According to PBEsol+DMFT, CrRuBr6 (C2/m, monoclinic) has a maximum PM-phase persistent d-shell moment of 3.921 μ_B and a largest instantaneous d-shell moment m_inst of 4.031 μ_B.
According to PBEsol, Pb2Mg5S4Se3 (R3m) has a hole effective mass (harmonic mean over directions) of 1.705 m₀.